Calculated properties

r²SCAN gives WNbCo6 (P4/mmm) ((001) biaxial strain, ε = +3.6%) an a of 3.710 Å, a lattice constant c of 6.921 Å, a calculated density of 10.99 g/cm^3, a mean nearest-neighbor separation of 2.522 Å, a shortest Co–neighbor distance in the first coordination shell of 2.506 Å and a largest Co–ligand distance in the first coordination shell of 2.623 Å.